First-principles data

With r²SCAN, we obtain for NdIr2Si2 (P4/nmm) a mean Bader basin volume (Nd) of 17.7 Å³, a mean Bader basin volume (Ir) of 23.0 Å³ and a mean Bader basin volume (Si) of 11.1 Å³.
With r²SCAN, we obtain for Ge1 Sc6 Te2 (Pnma, No. 62) a states at Fermi level with spin-orbit coupling of 0.64 per eV per atom.
With r²SCAN, we obtain for Al1 Au1 Ho1 (Pnma, No. 62) a states at the Fermi level of 0.49 per eV per atom.
Calculations on O15 P5 Sb1 (P21/m, No. 11) with r2SCAN+rVV10 yield an electrons per atom (filled shells, Sb 5s) of 0.7, a band centre from the valence band top (filled shells, Sb 5s) of -12.24 eV, an electrons per atom (filled shells, Sb 5p) of 1.1, a band centre from the valence band top (filled shells, Sb 5p) of -8.71 eV, an electrons per atom (filled shells, P 3p) of 1.1 and a band centre from the valence band top (filled shells, P 3p) of -6.81 eV.